compound	symmetry	system	theory	remark	result
Au₂Ge₂Np	No. 69	-	DFT (PBEsol)	not the ground state	cell volume per atom 19.2 Å3/atom
Se₃Zr	No. 11	Co dopant on a Se site (site 2 of 3), substituted fraction x = 1/24	r2SCAN+rVV10	doubtful: the moment doesn't fit the electron count, so bands are partly filled on this k-mesh	net spin magnetisation per cell 2 μB; largest local magnetic moment (spin contribution) 1.863 μB
Al₂As₄BIn	No. 160	(112̄0) face, 3.9 Å thick	r2SCAN meta-GGA	-	ionization energy 5.52 eV
Ir₂Y₅	-	slab cut parallel to the (001) plane, ca. 7 Å thick, outermost iridium exchanged for ruthenium	HSE06 hybrid DFT	-	workfunction 3.15 eV
O₂SnZn	No. 6	neutral Sn interstitial, simulation box of 32 atoms	HISS	-	theoretical largest gap near E_F 1.244 eV; theoretical gap between the highest occupied and lowest unoccupied levels 1.244 eV
NbNiSi	No. 129	In dopant on a Si site, substituted fraction x = 1/8	HSE06 hybrid DFT	doubtful: it includes the strain energy of another functional's geometry	ΔE_sub 3.18 eV
Fe₈Zn	No. 139	(100) face, 8.4 Å thick	r2SCAN meta-GGA	-	total magnetic moment per atom 2.52 μ_B/atom
Al₄Ga₂La	No. 65	-	r2SCAN+SOC	-	cell volume per atom 19.2 Å3/atom
Co₄Ir₄RhTi₃	No. 10	-	DFT-LDA	-	total magnetic moment per atom 0.08 μ_B/atom
Au₃Zn	No. 187	Cd dopant on a Zn site, substituted fraction x = 1/9	HSE06 hybrid DFT	doubtful: it includes the strain energy of another functional's geometry	ΔE_sub 0.32 eV
InGa2Al3Sb6	Pm	Pb substituting for Ga (site 1 of 2), 1 in 8	r2SCAN meta-GGA	-	theoretical largest gap near E_F 0.596 eV; theoretical gap between the highest occupied and lowest unoccupied levels 0.000 eV
Ge4Si	C2/m	(100) surface, 5.7 Å film, hydrogen-capped	HSE06@PBE	-	electron affinity χ 2.92 eV
H₃NaO₂	No. 61	2D sheet, 1 monolayer	DFT-LDA	-	electron affinity χ 1.63 eV
Fr₂I₅Tl₃	No. 12	-	HLE16	doubtful	hole conductivity effective mass (directional harmonic mean) 2.708 m_e
ClHSZr	No. 160	neutral Cl-on-S antisite, 28-atom supercell, referenced to the pure elements	r2SCAN+D3(BJ)	-	formation energy 0.78 eV
TaNb2C2	R-3m	(11-20) surface, 6.3 Å film	r2SCAN meta-GGA	-	density of states N(E) averaged over approximately E_F ± 0.2 eV 0.674 states/eV per atom
AlO₄W	No. 65	Ag dopant on a W site, substituted fraction x = 1/4	AM05	doubtful: it includes the strain energy of another functional's geometry	ΔE_sub 5.39 eV
C₅Ta₄V₅W	No. 156	B dopant on a C site (site 1 of 5), B doping level: 20%	r2SCAN meta-GGA	-	unit-cell parameter a 3.014 angstrom; c-axis lattice parameter 23.52 angstrom; average bond length at the dopant site (6 nearest neighbors) 2.133 angstrom; volume change per atom 0.872 %
Cs2Li3I5	C2/m	(010) surface, 7.0 Å film	DFT-LDA	doubtful: it includes the strain energy of another functional's geometry	surface energy 0.26 J m⁻²
V3W3Ge2	R32	(10-10) surface, 5.9 Å film	DFT (PBEsol)	-	density of states N(E) averaged over approximately E_F ± 0.2 eV 1.044 states/eV per atom
Cd₄SSe₃	No. 25	neutral Cd-site vacancy (next to 2 S and 2 Se), 32-atom supercell, referenced to the pure elements	PET-MAD-S 1.6 (machine-learned potential)	-	formation energy 3.65 eV
PdRh₂Ru	No. 166	-	MACE-MPA-0 (machine-learned potential)	-	cell volume per atom 14.3 Å3/atom
CaNb3O6	Immm	Se substituting for O (site 3 of 3), 1 in 24	MACE-MPA-0 (machine-learned potential)	-	ΔE_sub 4.75 eV
Co₄IrNb	No. 216	neutral Nb-site vacancy, simulation box of 24 atoms	HSE06 hybrid DFT	-	largest local magnetic moment (spin contribution) 2.171 μB